Computed values

formula, symmetry, functional, "energy gain ΔE of the lowest spin order identified, collinear or noncollinear, vs. the candidate's own order [meV per magnetic atom]", energy gain of noncollinear order at fixed geometry [meV per magnetic atom], energy lowering from the most stable collinear to a non-collinear spin structure [meV per magnetic atom], stabilisation energy of non-coplanar magnetic order with respect to the lowest-energy planar or collinear order [meV per magnetic atom], stabilisation of the most favourable collinear or non-collinear magnetic structure with respect to FM [meV per magnetic atom], μ₀M (noncollinearity allowed) [T]
inverse spinel nickel ferrite, P4_122, r2SCAN+U, 0.0, 0.0, 0.0, 0.0, 208, 0.32
LaFeGe2O7, P2_1/c, r2SCAN+U, 0.0, 0.0, 0.0, 0.0, 5, 0.00